Computed values

PBE0-D3(BJ)//ωB97X-D3(BJ) run on gas-phase dissociative ionization e⁻ + AlEt2 → AlEt⁺ + C2H5 + 2 e⁻ (remark: not checked against measurements) finished: thermochemical onset at 0 K = 9.07 eV
B2GP-PLYP-D3(BJ)//ωB97X-D3(BJ) run on dissociative electron ionisation of an isolated CrOCl molecule giving neutral CrCl, O⁺ and 2 outgoing electrons (remark: not checked against measurements; spin-contaminated) finished: thermochemical onset at 0 K = 18.20 eV
r2SCAN-D4//ωB97X-D3(BJ) run on the gas-phase ion-pair formation e⁻ + Hf(iPr)(OMe)3 → Hf(OMe)3⁺ + iPr⁻ + e⁻ (remark: not checked against measurements) finished: thermochemical onset at 0 K = 9.10 eV
CCSD(T)//ωB97X-D3(BJ) run on the gas-phase dissociative electron attachment e⁻ + SiF3(SMe) → SiF2(SMe) + F⁻ (remark: not checked against measurements) finished: thermochemical onset at 0 K = 3.58 eV
r2SCAN-D4//ωB97X-D3(BJ) run on gas-phase ion-pair formation e⁻ + SiH2(OSiMe3) → SiH2⁻ + OSiMe3⁺ (rearranged) + e⁻ (remark: not checked against measurements) finished: thermochemical onset at 0 K = 9.40 eV
CCSD(T)//ωB97X-D3(BJ) run on gas-phase ion-pair formation e⁻ + SiPh → Si⁺ + Ph⁻ + e⁻ (remark: not checked against measurements) finished: thermochemical onset at 0 K = 10.53 eV
ωB97M-V//ωB97X-D3(BJ) run on gas-phase dissociative ionization e⁻ + WCp2 → WCp + Cp⁺ + 2 e⁻ (remark: not checked against measurements; a ground state's spin is unsure; a structure keeps a stray imaginary mode) finished: thermochemical onset at 0 K = 14.37 eV
ωB97M-V//ωB97X-D3(BJ) run on gas-phase negative ion formation via e⁻ + InF2(OH) → InF(OH)⁻ + F (remark: not checked against measurements) finished: thermochemical onset at 0 K = 1.66 eV
ωB97M-V//ωB97X-D3(BJ) run on gas-phase electron-impact dissociative ionization Ir(CO) + e⁻ → CO⁺ + Ir + 2e⁻ (remark: not checked against measurements) finished: thermochemical onset at 0 K = 16.70 eV
r2SCAN-D4//ωB97X-D3(BJ) run on gas-phase dissociative electron attachment e⁻ + SiMe3(SH) → SiMe3 + SH⁻ (remark: not checked against measurements) finished: thermochemical onset at 0 K = 1.67 eV
r2SCAN-D4//ωB97X-D3(BJ) run on dissociative electron ionisation of an isolated OsO2Cl molecule giving neutral OsO2, Cl⁺ and 2 outgoing electrons (remark: not checked against measurements) finished: thermochemical onset at 0 K = 17.27 eV
CCSD(T)//ωB97X-D3(BJ) run on gas-phase ion-pair formation e⁻ + MgMe → Mg⁺ + CH3⁻ + e⁻ (remark: not checked against measurements) finished: thermochemical onset at 0 K = 8.59 eV